Calculated properties

[DFT-r2SCAN] C replacing O, plus added H, near the interface of an amorphous HfO2 layer on amorphous InGaZnO4, 3.7 Å into the amorphous InGaZnO4 from interface 2 (remark: one site in one model; shallow levels aren't counted; the passivant doesn't stay bonded at the defect; includes a wider rearrangement of the stack; its depth differs with its charge): thermodynamically stable charge state for all Fermi levels in the gap of amorphous InGaZnO4 = 7 e